{"formula": "a-In-Ga-O (cation ratio In:Ga = 1:2)", "case": "O atom (bonded to 2 In and 2 Ga; 2.96 Å from the defect) at an O vacancy holding one H (charge -1; as H on metal; the missing O was bonded to 2 Ga; nearest metals Ga at 1.4 Å, Ga at 1.7 Å, Ga at 2.6 Å, In at 2.9 Å and In at 3.5 Å)", "xc": "r²SCAN", "remark": "not checked against measurements; a learned potential made the glass; metals trap two of the electrons, and in HSE06 such forms are almost never as stable as charge +1; without the cell's charged background, about 0.2 eV higher per unit of positive charge; with the core hole its sign may differ", "initial-state chemical shift of the O 1s binding energy from its mean in the defect-free film [eV]": 0.31, "initial-state O 1s core-level binding energy shift relative to the same atom in the defect-free structure [eV]": -0.33}
{"formula": "a-In-Ga-O (cation ratio In:Ga = 3:1)", "case": "O atom (bonded to 3 In and 1 Ga at 2.02 to 2.36 Å), sample 8, generated by quenching, no defect introduced", "xc": "LAK on r²SCAN geometries", "remark": "such values missed their lab check; a learned potential made the glass", "¹⁷O NMR quadrupolar coupling parameter C_Q [MHz]": 1.94}
{"formula": "H transfer to the surface (SiHCl3* → SiCl3* + H*) on the Si-terminated TaSi2(10-12) slab with a preadsorbed Ta layer of 17.7 atoms nm⁻²", "case": "surface cell area 1.53 nm²", "xc": "optB88-vdW//rev-vdW-DF2", "remark": "the same calculation in rev-vdW-DF2 missed its lab check on clean surfaces' barriers; the layer has a lower arrangement that the search missed; the surface itself rearranges; the path may rise further; only an estimate, as no saddle converged", "TS energy vs. gas-phase reactant [eV]": -0.68}
{"formula": "cluster of 3 Nb atoms on pristine, unpassivated wurtzite ZnO(10-10)", "case": "best structure from the search, no reaction with the substrate", "xc": "rev-vdW-DF2", "remark": "the same calculation in r2SCAN+rVV10 missed its lab check; rests on an intact structure that is metastable against reacting with the surface; the flat form isn't level", "Eb/n relative to isolated adatoms (positive = attractive) [eV]": 1.41, "E_f/atom, referenced to the bulk metal [eV]": 1.92}
{"formula": "amorphous In-Ga oxide (In:Ga = 2:1)", "case": "O atom (bonded to 1 In and 2 Ga; 3.87 Å from the defect) at interstitial H (charge +1; as a hydroxyl; nearest metals In at 2.4 Å, In at 2.4 Å, In at 3.0 Å, Ga at 3.1 Å and Ga at 3.1 Å)", "xc": "LAK on r²SCAN geometries", "remark": "such values missed their lab check; a learned potential made the glass", "¹⁷O NMR quadrupolar coupling parameter C_Q [MHz]": 2.90}
{"formula": "hydroxylated m-ZrO2(001) with 7.5 bridging OH per nm²", "case": "reaction O-H* + O-Zr(C5H5)(NMe2)2* → (O)2Zr(C5H5)(NMe2)* + HNMe2 (later ligand exchange; following O-H* + ZrCp(NMe2)3 → O-Zr(C5H5)(NMe2)2* + HNMe2; the grafted Zr is bonded to two O and one OH of the surface), 1.07 nm² supercell", "xc": "r²SCAN+rVV10", "remark": "not checked against measurements", "energy of reaction including desorption of the gaseous product [eV]": 0.26, "reaction energy to separated products at the most favourable site found [eV]": 0.15, "surface reaction energy before desorption of the gaseous product [eV]": -1.12, "volatile by-product desorption energy [eV]": 1.38}
{"formula": "clean (100) facet of the cubic polymorph of TaN (distorted structure)", "case": "surface Ta atom (bonded to 5 N, and to Sn of the adsorbate; 0.7 Å below the adsorbate-free surface's top heavy atom) beside reacted Sn(NMe2)4 (split into C6H18N3Sn (on Ta) and C2H6N (on Ta)), adsorbed at a surface density of 0.65 × 10¹⁴ per cm²", "xc": "r²SCAN ΔSCF on r²SCAN+rVV10 geometries", "remark": "its lab check passed, but had no case like this; the thin slab distorts; the surface is metastable, as it has a lower form; the slab is probably too thin, so it may be 0.4 eV off; other products may be lower", "Ta 4f7/2 core-level shift with respect to the substrate line [eV]": -0.24, "initial-state term of ΔEB(Ta 4f7/2) relative to the substrate line [eV]": -0.37, "final-state term of ΔEB(Ta 4f7/2) relative to the substrate peak [eV]": 0.13}
{"formula": "reaction Ti(N(CH3)2)2Cl2* → Ti(N(CH3)2)2Cl* + Cl* on Al-terminated Al3Ti(110) precovered with 2.9 N(CH3)2 per nm²", "case": "surface cell area 1.4 nm²", "xc": "harmonic transition-state theory on RPBE//rev-vdW-DF2", "remark": "the barrier may be too high, as the path starts above the reactants' lowest state; the program warned about an electronic state; the layer rearranges into a higher form than its reference, and a lower one may exist; may be too fast, as any rise to the separated fragments isn't counted", "log10 of the reactive sticking probability at 300 °C, assuming no blocking by the layer": -36.7}
{"formula": "the gas-phase protolysis RuCl4 + H2O2 → Ru(OOH)Cl3 + HCl", "xc": "PW6B95-D3(BJ)//ωB97X-D3(BJ)", "remark": "the same calculation in ωB97M-V missed its lab check on activation energies; a ground state's spin is unsure; spin-contaminated; part of the path wasn't followed, so the barrier may be higher", "enthalpy barrier at 298 K with respect to the free reactants on the singlet potential energy surface [kJ/mol]": 21.2}
{"formula": "a-In–Ga–Zn–O with cation ratio In:Ga:Zn = 1:3:6", "case": "O atom (bonded to 2 Ga and 2 Zn; 2.86 Å from the defect) at interstitial H (charge -1; as a hydroxyl; nearest metals Zn at 2.3 Å, Zn at 2.5 Å, Ga at 2.6 Å, Ga at 2.6 Å and Zn at 2.7 Å)", "xc": "HSE06 on r²SCAN geometries", "remark": "such values missed their lab check; a learned potential made the glass; it may ionize in a larger cell; metals trap two of the electrons, and in HSE06 such forms are almost never as stable as charge +1", "¹⁷O NMR quadrupolar coupling parameter C_Q [MHz]": -3.37}
{"formula": "a-Ga-Zn-O (cation ratio Ga:Zn = 1:1)", "case": "Zn atom (bonded to 6 O at 2.00 to 2.27 Å), sample 4, generated by quenching, no defect introduced", "xc": "LAK on r²SCAN geometries", "remark": "such values missed their lab check; a learned potential made the glass", "C_Q(⁶⁷Zn) [MHz]": 16.1}
{"formula": "α-cristobalite SiO2(101) with a single-silanol surface concentration of 4.9 × 10¹⁴ cm⁻²", "case": "reaction Ge-O-H* + TiCl4 → Ge-O-TiCl3* + HCl (next cycle's ligand exchange; following O-H* + GeCl4 → O-GeCl3* + HCl and then O-GeCl3* + H2O → O-GeCl2(OH)* + HCl and then O-GeCl2(OH)* + H2O → O-GeCl(OH)2* + HCl and then O-GeCl(OH)2* + H2O → O-Ge(OH)3* + HCl; the grafted Ge is bonded to one O of the surface), 1.63 nm² supercell", "xc": "transition-state theory on r²SCAN+rVV10", "remark": "this method missed its lab check on barriers", "log10 of the number of barrier crossings per second per free site from the gas at 1 Torr and 100 °C": 3.1, "log10 of the number of barrier crossings per second per free site from the gas at 1 Torr and 200 °C": 2.7, "log10 of the number of barrier crossings per second per free site from the gas at 1 Torr and 300 °C": 2.6, "log10 of the number of barrier crossings per second per free site from the gas at 1 Torr and 400 °C": 2.5, "decadic logarithm of the unimolecular rate constant (s⁻¹) for reaction of the adsorbed complex at 100 °C": 4.7, "decadic logarithm of the unimolecular rate constant (s⁻¹) for reaction of the adsorbed complex at 200 °C": 6.5}
{"formula": "amorphous In-Ga-Zn oxide (In:Ga:Zn = 2:1:3)", "case": "O atom (bonded to 2 Ga and 1 Zn; 1.84 Å from the defect) at an O vacancy (charge +2; the missing O was bonded to 1 Ga and 3 Zn; nearest metals Zn at 2.2 Å, Ga at 2.2 Å, Zn at 2.2 Å, Zn at 2.6 Å and Ga at 3.2 Å)", "xc": "r²SCAN", "remark": "such values missed their lab check; a learned potential made the glass; includes a lasting rearrangement of the glass", "¹⁷O NMR quadrupolar coupling parameter C_Q [MHz]": 4.45, "EFG asymmetry parameter η": 0.54}
{"formula": "P42/nmc tetragonal HfO2 containing 12.5% yttrium and 6.25% tungsten on the metal sites", "case": "fully relaxed, single Hf26Y4W2O64 SQS", "xc": "r²SCAN+rVV10", "remark": "this method missed its lab check; the tetragonal cell is distorted, and is tetragonal only on average", "mean strain-clamped static permittivity, electronic plus ionic": 28.4, "minimum principal value of the static relative permittivity tensor at fixed strain": 23.2, "middle eigenvalue of the static dielectric tensor at fixed strain": 30.4, "maximum principal static dielectric constant, strain-clamped": 31.6}
{"formula": "isolated Mg atom on 2×1-reconstructed Ge(100) with each dimer atom capped by one H", "xc": "r²SCAN+rVV10", "nearest-neighbor H distance at the lowest-energy site [angstrom]": 3.04, "zad − z_top(clean) at the lowest-energy site [angstrom]": -0.30, "Bader charge in the most favourable adsorption site [e]": 0.52, "absolute Hirshfeld spin moment of the adatom at its most stable site [Bohr magnetons]": 0.00}
{"formula": "rock-salt ZnO doped with 16.7 at.% Co (cation basis)", "case": "fully relaxed, single Zn40Co8O48 SQS", "xc": "r²SCAN+rVV10", "ECN(Zn)": 6.0, "mean Zn bond length [angstrom]": 2.125, "ECN(Co)": 6.0, "mean Co bond length [angstrom]": 2.124, "ECN(O)": 6.0, "mean O bond length [angstrom]": 2.125}
{"formula": "Rh(acac)(CO)2* → Rh(CH3C(O)CHC(CH2)O)(CO)2* + H* on Rh(211) with an Al precoverage of 5.6 per nm²", "case": "1.78 nm² cell, acac: acetylacetonate", "xc": "r²SCAN+rVV10//rev-vdW-DF2", "remark": "the same calculation in rev-vdW-DF2 missed its lab check on clean surfaces' barriers; it may split as it lands; the slab's lower magnetic state isn't used", "reaction barrier measured from the adsorbed reactant [eV]": 1.25}
{"formula": "monoclinic gallium sesquioxide", "case": "N-S pair (N_O–S_O), charge state 0, total spin 1/2, O sites with CN = 3 (avg. O–Ga 1.91 Å) and CN = 3 (avg. 1.87 Å), point group ≈ C1", "xc": "DD-PBE0 on HSE06 geometries", "remark": "this charge is never the stable one", "total gallium spin population [electrons]": -0.01, "total nitrogen spin population [electrons]": 0.87, "total oxygen spin population [electrons]": 0.12, "total sulfur spin population [electrons]": 0.02}
{"formula": "reaction H2* + I* -> HI* + H* on aluminum/scandium-terminated Al3Sc(111) precovered with 6.0 I/nm²", "case": "surface cell area 1.16 nm²", "xc": "RPBE//rev-vdW-DF2", "remark": "the barrier may be too high, as the path starts above the reactants' lowest state", "activation barrier with respect to the separately adsorbed reactants [eV]": 1.19, "transition-state energy relative to the separately adsorbed products [eV]": 0.93}
{"formula": "a-In–Ga–Zn–O with cation ratio In:Ga:Zn = 5:1:3", "case": "In atom (with a share of the trapped electrons; neighbours O at 2.08, 2.10, 2.13 and 2.30 Å; nearest metal In at 2.94 Å; 3.59 Å from the defect) at interstitial H (charge -1; as a hydroxyl; nearest metals Zn at 2.3 Å, Zn at 2.4 Å, In at 2.5 Å, Zn at 2.7 Å and Ga at 2.8 Å)", "xc": "HSE06 ΔSCF on r²SCAN geometries", "remark": "not checked against measurements; a learned potential made the glass; the structure isn't a minimum in HSE06; it may ionize in a larger cell; metals trap two of the electrons, and in HSE06 such forms are almost never as stable as charge +1; includes a lasting rearrangement of the glass; without the cell's charged background, about 0.2 eV higher per unit of positive charge", "ΔBE(In 3d) relative to the In mean in the defect-free film [eV]": -0.93}
{"formula": "reaction Ni(Me-amd)2* + O* → Ni(Me-amd)* + CH3NC(CH3)(O)NCH3* on Ni(111)", "case": "Me-amd: N,N'-dimethylacetamidinate", "xc": "r²SCAN+rVV10//rev-vdW-DF2", "remark": "this method puts whole depositions too far uphill", "reaction energy E_rxn, non-interacting separate adsorbates [eV]": 1.39}
{"formula": "a-Ga-Zn-O (cation ratio Ga:Zn = 5:1)", "case": "Ga atom (bonded to 4 O; 2.52 Å from the defect) at interstitial H (charge -1; as a hydroxyl; nearest metals Ga at 2.4 Å, Ga at 2.5 Å, Ga at 2.5 Å, Ga at 2.7 Å and Ga at 2.9 Å)", "xc": "HSE06 on r²SCAN geometries", "remark": "such values missed their lab check; a learned potential made the glass; metals trap two of the electrons; includes a lasting rearrangement of the glass", "⁷¹Ga quadrupolar coupling constant C_Q [MHz]": 22.9}
{"formula": "Al(Me-amd) adsorbed on Al-terminated NiAl(100)", "case": "Me-amd: N,N'-dimethylacetamidinate", "xc": "r²SCAN+rVV10//rev-vdW-DF2", "remark": "the same calculation in rev-vdW-DF2 missed its lab check", "E_f (vs. Al(s), CH4(g), NH3(g), H2(g)) [eV]": 1.96}
{"formula": "4H-carborundum", "sg": "P63mc, No. 186", "case": "Cl-Sc pair (Cl_C–Sc_Si), 4H polytype, charge -1, spin 1/2, on the hexagonal site of C and the quasi-cubic site of Si, about C1 symmetry, nucleus: Si with 4 C at 1.88 to 1.89 Å and 1 Si at 2.63 Å, 2.63 Å from the atom with the most spin", "xc": "HSE", "spin density integrated over the atom's Voronoi cell [electrons]": 0.059, "atomic s spin population ρs (PAW sphere) [electrons]": 0.005, "net p-electron spin within the atom's projector augmented-wave sphere [electrons]": 0.004, "d-projected spin magnetization within the atom's PAW sphere [electrons]": 0.014}
{"formula": "ZnSnO3 glass", "case": "reaction Zn-O + NH3 → Zn-NH2 + H-O of one molecule with one Zn-O bond, one typical scissile bond of 2.1 Å, first coordination shell of the attacked Zn: 6 O, of the leaving O: 3 Zn, 1 Sn at 89°, 107° and 148° from the bond", "xc": "PBE0-D3(BJ) on r²SCAN+rVV10 geometries", "remark": "the same calculation in r2SCAN+rVV10 missed its lab check on reaction energies; a learned potential made the glass; other bonds change too; the search is unsure in glasses with a metal; the energy may include a settling of the glass", "energy of reaction from the separated gas molecule and glass, negative when energetically favored [eV]": 1.31}
{"formula": "nonpolar orthorhombic Pbcn Hf0.5Zr0.5O2 co-doped with 6.25% Sc on the cation sublattice and 3.12% H on the anion sublattice", "case": "fully relaxed, single Hf15Zr15Sc2O62H2 SQS", "xc": "r²SCAN+rVV10", "ECN(Sc)": 5.9, "mean Sc bond length [angstrom]": 2.098, "ECN(Hf)": 5.8, "mean Hf bond length [angstrom]": 2.078, "ECN(Zr)": 5.8, "mean Zr bond length [angstrom]": 2.093}
{"formula": "reaction SiH3CH3* → CH3* + SiH3* on Si-terminated IrSi(011) (axes b < a < c) precovered with 2.5 CH2CHCH2 per nm²", "case": "surface cell area 1.57 nm²", "xc": "RPBE//rev-vdW-DF2", "remark": "not checked against measurements; the layer rearranges into a higher form than its reference, and a lower one may exist", "reaction energy E_rxn, non-interacting separate adsorbates [eV]": -0.60}
{"formula": "ordered Hf0.5Zr0.5O2", "sg": "Pc, No. 7", "case": "F-N pair (F_O–N_O), polar orthorhombic phase, Hf and Zr in alternate (001) planes, charge +1, spin 1/2, on the O site with 1 Hf and 2 Zr at a mean 2.11 Å and the O site with 2 Hf and 1 Zr at a mean 2.11 Å, about C1 symmetry, nucleus: Hf with 1 N at 2.11 Å and 6 O at 2.12 to 2.23 Å, 2.11 Å from the atom with the most spin", "xc": "DD-PBE0 on HSE06 geometries", "remark": "this charge is never the stable one", "spin density integrated over the atom's Voronoi cell [electrons]": -0.002}
{"formula": "a-In–Ga–Zn–O with cation ratio In:Ga:Zn = 1:1:4", "case": "Zn atom (neighbours O at 2.01, 2.05 and 2.13 Å; H at 1.64 Å; nearest metal Zn at 2.79 Å; 1.64 Å from the defect) at an O vacancy with one H 2.3 Å away (charge 0; as H on metal; the missing O was bonded to 1 In and 3 Zn; the metals nearest to the vacant site are Zn at 1.7 Å, Zn at 1.8 Å, Zn at 1.8 Å, In at 2.3 Å and Ga at 3.6 Å)", "xc": "r²SCAN", "remark": "not checked against measurements; a learned potential made the glass; it may ionize in a larger cell; the isotropic part lacks core polarization; this form is never the stable one in HSE06", "A_iso(⁶⁷Zn) [MHz]": -21.7, "smallest-magnitude principal component of the zinc-67 hyperfine interaction [MHz]": -15.7, "principal ⁶⁷Zn hyperfine coupling constant of intermediate magnitude [MHz]": -22.3, "⁶⁷Zn hyperfine tensor eigenvalue of greatest magnitude [MHz]": -27.2}
{"formula": "Pt2Al3", "sg": "P-3m1", "case": "free-standing 0.63 nm thick (01-12) film, 9 atomic layers, 300 K, current along [01-1-1]", "xc": "RPBE on rescaled r²SCAN geometries", "remark": "not checked against measurements", "ballistic Landauer conductance per width [G₀/nm]": 3.18, "specific ballistic conductance Gb/A [×10¹⁵ S/m²]": 0.383, "ballistic conductance per unit area relative to bulk": 0.882, "conductivity ratio σ/σ_bulk assuming equal, constant relaxation times": 0.411}
{"formula": "niobium disilicide (NbSi2)", "sg": "P6222, No. 180", "case": "substitutional Hf impurity at the Si site", "xc": "optB86b-vdW on r²SCAN geometries", "remark": "not checked against measurements", "defect formation energy of dissolved Hf, chemical potentials fixed by bulk Hf and bulk Si [eV]": 1.59}
{"formula": "gaseous Co(EtCp)H", "case": "name: (ethylcyclopentadienyl)hydridocobalt", "xc": "binary-encounter-Bethe (BEB) theory on G0W0 levels//ωB97X-D3(BJ)", "remark": "not checked against measurements", "total EI cross section (10 eV) [Å²]": 0.426, "total EI cross section (12 eV) [Å²]": 1.31, "total EI cross section (15 eV) [Å²]": 3.41, "total EI cross section (20 eV) [Å²]": 7.65, "total EI cross section (30 eV) [Å²]": 14.0, "total EI cross section (50 eV) [Å²]": 19.5}